Calculated properties

When NbMo (Amm2) is calculated with HSE06, the density of states within about 0.2 eV of the Fermi level is 0.543 states/eV per atom.
We ran HSE06 on GePb2Si2C4Sn (P1) (+1% uniaxial strain along [001]) and found that its longest distance from Sn to its first shell of neighbours is 2.263 Å and its mean transverse strain is -0.201 %.